ScZrRuPt (F-43m), +1% biaxial strain in the (001) plane by DFT (r2SCAN) (remark: without LO-TO splitting) -> top optical phonon 259 cm⁻¹